DFT results

When C10H20ClNO3 (Cc) is calculated with r2SCAN+rVV10, the per-atom electron population of the occupied N(2p) states is 2.6, the centre of gravity of the occupied N 2p states with respect to the top of the valence band is -5.63 eV, the per-atom electron population of the occupied Cl(3p) states is 5.7 and the centre of gravity of the occupied Cl 3p states with respect to the top of the valence band is -0.32 eV.

We ran r2SCAN+rVV10 on K3SbTe3 (P213) and found that its per-atom electron population of the occupied K(3p) states is 6.0, its centre of gravity of the occupied K 3p states with respect to the top of the valence band is -13.46 eV, its per-atom electron population of the occupied Sb(5s) states is 1.8, its centre of gravity of the occupied Sb 5s states with respect to the top of the valence band is -8.63 eV, its per-atom electron population of the occupied Sb(5p) states is 2.9 and its per-atom electron population of the occupied Te(5s) states is 1.8.